La on Hf's site next to interstitial Cu in monoclinic HfO2 (P21/c) (net spin 1 μB at charge -1 and 0 μB at charge -2) was studied in HSE06 hybrid DFT (remark: one charge is never the lowest (negative U); such barriers missed their lab check, and real ones can be far lower), where its classical capture barrier from the configuration-coordinate curves (electron capture at charge -1) equals 0.00 eV and its Marcus capture barrier (electron capture at charge -1) equals 0.00 eV.
Within HSE06 hybrid DFT, W on Hf's site next to interstitial H in HfZrO4 (Pc) (net spin 2 μB at charge -1 and 1 μB at charge -2, in a metastable form at charge -1) (remark: such barriers missed their lab check, and real ones can be far lower) is found to have a classical capture barrier from the configuration-coordinate curves (electron capture at charge -1) of 0.00 eV and a Marcus capture barrier (electron capture at charge -1) of 0.00 eV.
The Al_C defect in 4H-silicon carbide (C k-site, spin moment 1 μB at q = +2, 2 μB at q = +1, not the ground-state structure at q = +1 but a metastable one) was studied in HSE06 hybrid DFT (remark: the same atoms are lower as another defect; the spin is unsure; a lower electronic state was found; the carrier changes its orbital on the way; from an extrapolated curve; such barriers missed their lab check, and real ones can be far lower), where its classical capture barrier from the configuration-coordinate curves (hole capture at charge +1) equals 0.00 eV.
Within HISS, the Si_i defect in diamond cubic silicon (Fd-3m, cubic) (net spin moment: 0 μB for charge +2, 1 μB for charge +1) (remark: one charge is never the lowest (negative U); such barriers missed their lab check, and real ones can be far lower) is found to have a classical capture barrier from the configuration-coordinate curves (hole capture at charge +1) of 0.13 eV.